Task: estimate the HISS result for N occupying the oxygen site in a-InGaZnO₄ (at an O site originally bonded to Ga at 1.89 Å, Zn at 1.95 Å, In at 2.12 Å) (remark: a learned potential made the glass; not checked against measurements, and a related check on crystals missed; one site in one model; includes a lasting rearrangement of the glass).
Answer: E_CBM - E(+1/-1) 1.35 eV and E(+1/-1) - E_VBM 1.94 eV